Q: What does r2SCAN ΔSCF on r2SCAN+rVV10 geometries give for a surface W atom (bonded to 10 W, and to O and Cl of the adsorbate; 0.1 Å above the adsorbate-free surface's top heavy atom) beside reacted MoOCl4 (split into Cl2Mo (on W), O (on W) and 2 × Cl (on W)) on adsorbate-free W (110) facet (coverage 0.88 per nm²) (remark: its lab check passed, but had no case like this; other products may be lower)?
A: The W 4f7/2 core-electron binding energy (CEBE) from E_F on a scale anchored to one measured line is 31.41 eV, the binding energy offset of the tungsten 4f7/2 photoemission peak from the substrate's own peak is 0.01 eV, the W 4f7/2 core-level shift excluding final-state screening, relative to the same line of the substrate is 0.20 eV and the W 4f7/2 final-state shift vs. the substrate line is -0.19 eV.